1. perovskite CaTiO3 with 1 Na for Ca and 1 F for O in 8 formula units, lowest arrangement found, stress-free, space group Pm, pseudocubic axes a ≤ b ≤ c: DFT (PBEsol) (remark: the same calculation in r2SCAN+rVV10 missed its lab check; the perovskite cell's tilts and polarity may come from its cation order; the cell is polar, so this may be a frozen ferroelectric's response) frequency of the soft mode polarized along a 79 cm-1, soft-mode frequency along the b axis 49 cm-1, frequency of the c-polarised soft phonon 133 cm-1, fraction of the a-axis ionic permittivity due to the soft mode 0.71, relative contribution of the soft mode to the lattice dielectric constant along b 0.17, fractional soft-mode contribution to ε_ion along c 0.20
2. perovskite BaZrO3 with 1 Zn for Zr and 2 La for Ba in 8 formula units, lowest arrangement found, stress-free, space group P1, pseudocubic axes a ≤ b ≤ c: DFT (PBEsol) (remark: the same calculation in r2SCAN+rVV10 missed its lab check; the cell is polar, so this may be a frozen ferroelectric's response) frequency of the soft mode polarized along a 196 cm-1, soft-mode frequency along the b axis 135 cm-1, frequency of the c-polarised soft phonon 110 cm-1, fraction of the a-axis ionic permittivity due to the soft mode 0.15, relative contribution of the soft mode to the lattice dielectric constant along b 0.11, fractional soft-mode contribution to ε_ion along c 0.11
3. anatase TiO2 with 1 Zn for Ti and 2 F for O in 16 formula units, lowest arrangement found, stress-free, space group P-4m2, the ideal anatase cell's axes a ≤ b: DFT (LDA) (remark: the same calculation in r2SCAN+rVV10 missed its lab check) frequency of the soft mode polarized along a 155 cm-1, soft-mode frequency along the b axis 155 cm-1, frequency of the c-polarised soft phonon 344 cm-1, fraction of the a-axis ionic permittivity due to the soft mode 0.10, relative contribution of the soft mode to the lattice dielectric constant along b 0.10, fractional soft-mode contribution to ε_ion along c 0.63
4. perovskite (BaTiO3)_8 containing 4 Ba-site Na and 4 Ti-site Ta, one SQS realization, cell and ions fully relaxed at 0 GPa, Cc, axes apc ≤ bpc ≤ cpc: r²SCAN+rVV10 (remark: this method missed its lab check; the cell is polar, so this may be a frozen ferroelectric's response; its force constants are noisier than usual) frequency of the soft mode polarized along a 60 cm-1, soft-mode frequency along the b axis 32 cm-1, frequency of the c-polarised soft phonon 32 cm-1, fraction of the a-axis ionic permittivity due to the soft mode 0.15, relative contribution of the soft mode to the lattice dielectric constant along b 0.38, fractional soft-mode contribution to ε_ion along c 0.38
5. rock-salt MgO supercell with 4 of its 16 Mg atoms replaced by Be, one SQS cell, (111) epitaxial film in-plane matched to VN, P1 symmetry, pseudocubic axes with a ≤ b ≤ c: DFT (LDA) (remark: the same calculation in r2SCAN+rVV10 missed its lab check; for one orientation of the dopants; the film keeps a shear from its dopants' order; r2SCAN+rVV10 missed a lab check of how strain shifts anatase's soft mode) frequency of the soft mode polarized along a 420 cm-1
6. perovskite SrZrO3:Hf (2 Hf_Zr per 8 f.u.), one quasirandom cell at its zero-stress lattice parameters, P21/m space group, pseudocubic axes ordered a ≤ b ≤ c: r²SCAN+rVV10 (remark: this method missed its lab check) frequency of the soft mode polarized along a 133 cm-1, soft-mode frequency along the b axis 144 cm-1, frequency of the c-polarised soft phonon 144 cm-1, fraction of the a-axis ionic permittivity due to the soft mode 0.23, relative contribution of the soft mode to the lattice dielectric constant along b 0.13, fractional soft-mode contribution to ε_ion along c 0.13
7. rutile-phase TiO2 containing 2 Y in place of Ti and 2 F in place of O per 8 formula units, lowest-energy configuration found, relaxed to zero stress, space group P1, parent rutile axes with a ≤ b: DFT (LDA) (remark: the same calculation in r2SCAN+rVV10 missed its lab check; the rutile cell is partly reconstructed; undoped rutile TiO2 comes out much too soft) frequency of the soft mode polarized along a 242 cm-1, relative contribution of the soft mode to the lattice dielectric constant along b 0.18
8. perovskite BaTiO3:Pb (4 Pb_Ba per 8 f.u.), one quasirandom cell at its zero-stress lattice parameters, P42mc space group, pseudocubic axes ordered a ≤ b ≤ c: DFT (LDA) (remark: the same calculation in r2SCAN+rVV10 missed its lab check; the cell is polar, so this may be a frozen ferroelectric's response) frequency of the soft mode polarized along a 49 cm-1, soft-mode frequency along the b axis 49 cm-1, frequency of the c-polarised soft phonon 81 cm-1, fraction of the a-axis ionic permittivity due to the soft mode 0.17, relative contribution of the soft mode to the lattice dielectric constant along b 0.17, fractional soft-mode contribution to ε_ion along c 0.20
9. perovskite (BaTiO3)_8 containing 4 Ba-site Sr and 4 Ti-site Zr, SG P1, 1 SQS cell, unstressed, pc axes a ≤ b ≤ c: r²SCAN+rVV10 (remark: this method missed its lab check; the cell is polar, so this may be a frozen ferroelectric's response) frequency of the soft mode polarized along a 66 cm-1, soft-mode frequency along the b axis 114 cm-1, frequency of the c-polarised soft phonon 66 cm-1, fraction of the a-axis ionic permittivity due to the soft mode 0.10, relative contribution of the soft mode to the lattice dielectric constant along b 0.25, fractional soft-mode contribution to ε_ion along c 0.13
10. KNbO3 in its perovskite form, (111) film, ε_biax = +2%, Cm, pseudocubic axes ordered a ≤ b ≤ c: DFT (LDA) (remark: the same calculation in r2SCAN+rVV10 missed its lab check; the cell is polar, so this may be a frozen ferroelectric's response; r2SCAN+rVV10 missed a lab check of how strain shifts anatase's soft mode) frequency of the soft mode polarized along a 212 cm-1, soft-mode frequency along the b axis 189 cm-1, frequency of the c-polarised soft phonon 189 cm-1, fraction of the a-axis ionic permittivity due to the soft mode 0.62, relative contribution of the soft mode to the lattice dielectric constant along b 0.54, fractional soft-mode contribution to ε_ion along c 0.54
11. (Y, W) co-doped rutile TiO2 with 2 Y and 1 W on Ti sites in 16 formula units, lowest-energy configuration found, relaxed to zero stress, space group P1, parent rutile axes with a ≤ b: r²SCAN+rVV10 (remark: this method missed its lab check; the rutile cell can't hold a distortion that may lower it; the cell is polar, so this may be a frozen ferroelectric's response; undoped rutile TiO2 comes out much too soft) frequency of the soft mode polarized along a 38 cm-1, soft-mode frequency along the b axis 92 cm-1, frequency of the c-polarised soft phonon 38 cm-1, fraction of the a-axis ionic permittivity due to the soft mode 0.24, relative contribution of the soft mode to the lattice dielectric constant along b 0.21, fractional soft-mode contribution to ε_ion along c 0.31
12. rock-salt MgO with 2 Hf for Mg and 2 Mg vacancies in 16 formula units, lowest arrangement found, stress-free, space group C2/m, pseudocubic axes a ≤ b ≤ c: DFT (PBEsol) (remark: the same calculation in r2SCAN+rVV10 missed its lab check) frequency of the soft mode polarized along a 353 cm-1, soft-mode frequency along the b axis 229 cm-1, frequency of the c-polarised soft phonon 229 cm-1, fraction of the a-axis ionic permittivity due to the soft mode 0.12, relative contribution of the soft mode to the lattice dielectric constant along b 0.22, fractional soft-mode contribution to ε_ion along c 0.22
13. perovskite BaTiO3 with 2 Y for Ba and 2 Al for Ti in 8 formula units, one quasi-random cell, stress-free, space group Cm, pseudocubic axes a ≤ b ≤ c: r²SCAN+rVV10 (remark: this method missed its lab check; the cell is polar, so this may be a frozen ferroelectric's response) frequency of the soft mode polarized along a 77 cm-1, soft-mode frequency along the b axis 77 cm-1, frequency of the c-polarised soft phonon 77 cm-1, fraction of the a-axis ionic permittivity due to the soft mode 0.16, relative contribution of the soft mode to the lattice dielectric constant along b 0.16, fractional soft-mode contribution to ε_ion along c 0.31
14. perovskite SrZrO3/BaZrO3 (111) superlattice, 1 and 1 cation planes in turn, stress-free, space group Pmn21, pseudocubic axes a ≤ b ≤ c: r²SCAN+rVV10 (remark: this method missed its lab check; the cell is polar, so this may be a frozen ferroelectric's response) frequency of the soft mode polarized along a 114 cm-1, soft-mode frequency along the b axis 77 cm-1, frequency of the c-polarised soft phonon 77 cm-1, fraction of the a-axis ionic permittivity due to the soft mode 0.19, relative contribution of the soft mode to the lattice dielectric constant along b 0.10, fractional soft-mode contribution to ε_ion along c 0.10
15. perovskite (BaTiO3)_8 containing 1 Ti-site Mg and 2 Ba-site La, lowest-energy arrangement found, fully relaxed cell, space group Amm2, pseudocubic a ≤ b ≤ c: DFT (LDA) (remark: the same calculation in r2SCAN+rVV10 missed its lab check; functionals disagree on whether it's polar; the cell is polar, so this may be a frozen ferroelectric's response) frequency of the soft mode polarized along a 41 cm-1, soft-mode frequency along the b axis 150 cm-1, frequency of the c-polarised soft phonon 150 cm-1, fraction of the a-axis ionic permittivity due to the soft mode 0.91, relative contribution of the soft mode to the lattice dielectric constant along b 0.22, fractional soft-mode contribution to ε_ion along c 0.22
16. perovskite-type BaZrO3 co-doped on the O sublattice with 1 N and 1 F per 8 formula units, lowest-energy ordering among those sampled, stress-free, SG Pmm2, pseudocubic lattice parameters ordered a ≤ b ≤ c: DFT (PBEsol) (remark: the same calculation in r2SCAN+rVV10 missed its lab check; its symmetry isn't settled) frequency of the soft mode polarized along a 106 cm-1, soft-mode frequency along the b axis 117 cm-1, frequency of the c-polarised soft phonon 99 cm-1, fraction of the a-axis ionic permittivity due to the soft mode 0.29, relative contribution of the soft mode to the lattice dielectric constant along b 0.39, fractional soft-mode contribution to ε_ion along c 0.52